When melilite-type La₂Si₃N₄O₃ is calculated with PBEsol, the atomic volume is 12.8 Å3/atom.
We ran MACE-MPA-0 (machine-learned potential) on LiAg₃ (Fmmm) and found that its atomic volume is 17.3 Å3/atom.
We ran vdW-DF-cx on ordered In₀.₇₅Ga₀.₂₅P₀.₇₅As₀.₂₅ (Pm) and found that its atomic volume is 25.5 Å3/atom.
We ran PBEsol on Ti2WSi5Ge (C2) and found that its atomic volume is 13.9 Å3/atom.